First-principles data

[r2SCAN] Fe2DySi2 in I4/mmm, no. 139, (105) slab: specific surface energy = 1.9 J/m2
[r2SCAN] Pt12Si5 in I4/m, no. 87: energy width of the hyperbolic regime = 0.00 eV, CIELAB chroma = 5, lightness L* = 78, CIELAB a* = 0.00, CIELAB yellow-blue coordinate b* = 5, lowest plasma energy Ep over electric-field directions = 2.95 eV
[r²SCAN+rVV10] AlGa2As3 in I-4m2, no. 119: E_f = -0.5 eV per atom
[HSE06+D3] Cs2Te in Pnma, no. 62: calculated smallest direct gap = 2.79 eV, density = 4.75 g/cc, ΔE vs. competing phases = -157 meV atom⁻¹